SiF4 adsorbed on amorphous Al2O3 with 7.2 F per nm², coverage 0.90 per nm², intact
functional: r²SCAN+rVV10
remark: one small patch, and a learned potential made the glass; the surface is metastable, as it has a lower form; at best metastable, as a reacted form is lower in r2SCAN+rVV10; a bond of the surface opens
shortest F-Al bond length between adsorbate and surface: 1.76 Å
shortest Si-O bond length between adsorbate and surface: 1.57 Å
largest change in d(Si–F) from the free to the adsorbed molecule: 0.249 Å

Rh(C2H4)F5 adsorbed on Al/Rh-terminated RhAl(110)
functional: rev-vdW-DF2
remark: some starts fell apart, so it may be short-lived
minimum adsorbate–surface F–Al distance: 1.78 Å
max. Rh-C bond length (adsorbate): 2.14 Å
C-C bond length of the adsorbed species: 1.39 Å
max. Rh-F bond length (adsorbate): 2.24 Å

AlFI3 adsorbed on Al-terminated γ-TiAl(110)
functional: rev-vdW-DF2
minimum adsorbate–surface F–Al distance: 1.92 Å
minimum adsorbate–surface I–Al distance: 3.05 Å
Al–F bond length in the adsorbate: 1.76 Å
max. Al-I bond length (adsorbate): 2.58 Å

F2 adsorbed on a bare NiAl(110) slab, coverage 1.08 per nm², reacted: split into 2 × F (on Al), 1 F-F bond opened
functional: rev-vdW-DF2
shortest F-Al bond length between adsorbate and surface: 1.88 Å

Al(CH3)3F on Al-terminated RuAl(100) with 16.7 F atoms per nm² preadsorbed, 1.07 nm² cell
functional: rev-vdW-DF2
remark: the surface itself rearranges; an adsorbed state may be short-lived; the search may have missed a lower arrangement of the layer
minimum adsorbate–surface F–Al distance: 1.75 Å
max. Al-C bond length (adsorbate): 2.00 Å
Al–F bond length in the adsorbate: 1.93 Å